Simulation summary

DFT (LDA) gives ScZnAlO4 in R3m a bulk modulus of 201 GPa.

DFT-PBEsol predicts that LaMg2O6Ta in R-3, #148 has a bulk modulus of 157 GPa.

DFT-PBEsol predicts that AsIn3P2 in I-4m2, #119 has a bulk modulus of 64 GPa.

MACE-MPA-0 (machine-learned potential) gives HfWN2 in P-6m2 a bulk modulus of 190 GPa.

PET-OMat-S (machine-learned potential) predicts that ordered W0.5Mo0.5Si2 in Pmmn, #59 has a bulk modulus of 209 GPa.

DFT-PBEsol predicts that CNbTa in P3m1, #156 has a bulk modulus of 254 GPa.

PBE+D4 gives ordered Li2S0.5Se0.5 in R-3m, #166 a bulk modulus of 38 GPa.

PET-OMat-S (machine-learned potential) predicts that ordered Sc0.75Al0.125In0.125N in P2/m, #10 has a bulk modulus of 193 GPa.